- α-cristobalite SiO2(101) surface with 4.9 single silanol groups per nm², band of the antisymmetric C-H stretch of CH3 bonded to N (the highest in wavenumber of 3 such; 3 modes per cell) at the reacting site after the step Hf-O-H* + SiH(NMe2)3 → Hf-O-SiH(NMe2)2* + HNMe2 (earlier: HfCl4 binds at O-H and loses Cl as HCl, then H2O replaces the grafted group's Cl with OH, releasing HCl (three times)), 1.6 nm² surface cell: DFT (PBEsol) (remark: not checked against measurements; the product may have lower forms) infrared intensity (per cell, field normal to the surface) 2.5 km/mol
- ruthenium(0001) carrying a quarter monolayer of oxygen in hcp hollows, (2×2), band of the umbrella of CH3 bonded to Pt (the higher in wavenumber of 2 such; one mode per cell) at the reacting site after the step Pt(MeCp)Me3 → C9H15Pt* + H* (Pt(MeCp)Me3 dissociates at a C-H bond of the ring's methyl), 1.0 nm² surface cell: r2SCAN+rVV10 (remark: not checked against measurements; the product may have lower forms) infrared intensity (per cell, field normal to the surface) 31 km/mol
- silicon (001) (clean, 2x1 reconstruction), band of the symmetric Si-H stretch of SiH2 bonded to Si (one mode per cell) at the reacting site after the step Si2H6(g) → Si2H5* + H* (at the two atoms of one dimer (bare Si and bare Si)), 2.4 nm² surface cell: r2SCAN+rVV10 (remark: not checked against measurements; the product may have lower forms) infrared intensity (per cell, field normal to the surface) 4.6 km/mol
- hydroxylated α-Al2O3(0001), with 15.3 bridging OH per nm², band of the rock of CH3 bonded to C (mixed with the twist of CH2 bonded to C and Zn; wag of CH2 bonded to C and Zn; the lower in wavenumber of 2 such; 2 modes per cell) at the reacting site after the step O-SiMe3* + ZnEt2 → O-ZnEt* + SiMe3Et (earlier: SiMe3(NMe2) binds at O-H and loses NMe2 as HNMe2), 1.4 nm² cell: r2SCAN+rVV10 (remark: not checked against measurements; the product may have lower forms) infrared intensity (per cell, field normal to the surface) 1.4 km/mol
- Ge(001)-(2×1) slab with the remaining surface sites passivated by hydrogen, band of the symmetric B-H stretch of BH2 bonded to two Ge (one mode per cell) at the reacting site after the step B2H6(g) → BH3* + BH3(g) (at the two atoms of one dimer (bare Ge and bare Ge)), 2.6 nm² surface cell: rev-vdW-DF2 (remark: not checked against measurements; the product may have lower forms) infrared intensity (per cell, field normal to the surface) 20 km/mol
- hydroxylated hexagonal La2O3(0001) at a coverage of 10.0 OH per nm², band of the O-H stretch of hydrogen-bonded OH bonded to two La and Mo (one mode per cell) at the reacting site after the step O-H* + MoO2Cl2 → O-MoO2Cl* + HCl, 1.2 nm² surface cell: r2SCAN+rVV10 (remark: not checked against measurements; one of several forms of this termination; the product may have lower forms) infrared intensity (per cell, field normal to the surface) 0.0 km/mol
- β-Si3N4(0001) with 6.0 NH2 and 6.0 NH per nm², band of the antisymmetric Si-N stretch of NH bonded to two Si (one mode per cell) at the reacting site before the step Ru(dmbd)(CO)3 → Ru(dmbd)(CO)2* + CO (dmbd = 2,3-dimethylbutadiene), 1.5 nm² cell: r2SCAN+rVV10 (remark: not checked against measurements; less sure, as it couples to atoms that were held) infrared intensity (per cell, field normal to the surface) 3.4 km/mol
- amorphous InGaZnO4 with a surface OH density of 6.9 nm⁻², band of the bend of OH bonded to Ga and In (the 2nd highest in wavenumber of 3 such; one mode per cell) at the reacting site after the step O-H* + O-AlCl2* → (O)2AlCl* + HCl (earlier: AlCl3 monomer binds at O-H and loses Cl as HCl), 1.2 nm² surface cell: r2SCAN+rVV10 (remark: not checked against measurements; one small patch, and a learned potential made the glass; other bonds also changed, which the equation doesn't show; the product may have lower forms) infrared intensity (per cell, field normal to the surface) 1.4 km/mol
- clean Al(111), band of the antisymmetric N-C stretch of CH3 bonded to N (mixed with the rock of CH3 bonded to N; the higher in wavenumber of 2 such; 4 modes per cell) at the reacting site after the step Hf(NMe2)4 → Hf(NMe2)3* + NMe2*, 1.1 nm² surface cell: r2SCAN+rVV10 (remark: not checked against measurements; the product may have lower forms) infrared intensity (per cell, field normal to the surface) 2.3 km/mol
- NH2/H-terminated GaN(10-10) (one NH2 on each surface Ga, one H on each surface N), band of the twist of NH2 bonded to Ga and Hf (mixed with the rock of NH2 bonded to Ga; one mode per cell) at the reacting site after the step N-H* + HfCl4 → N-HfCl3* + HCl, 1.0 nm² surface cell: r2SCAN+rVV10 (remark: not checked against measurements; the product may have lower forms) infrared intensity (per cell, field normal to the surface) 1.0 km/mol
- 2×1 reconstruction of clean Si0.75Ge0.25(001), band of the rock of GeH3 bonded to Si (mixed with the motion of the slab's own bonds; 2 modes per cell) at the reacting site after the step GeH4(g) → GeH3* + H* (at the two atoms of one dimer (bare Si and bare Si)), 2.4 nm² surface cell: r2SCAN+rVV10 (remark: not checked against measurements; the product may have lower forms) infrared intensity (per cell, field normal to the surface) 1.5 km/mol
- bare (110) facet of InP, band of the antisymmetric Si-C stretch of CH3 bonded to Si (mixed with the rock of CH3 bonded to Si; one mode per cell) at the reacting site after the step SiMe3(NMe2) → SiMe3* + NMe2*, 1.5 nm² surface cell: DFT (PBEsol) (remark: not checked against measurements; the product may have lower forms) infrared intensity (per cell, field normal to the surface) 0.4 km/mol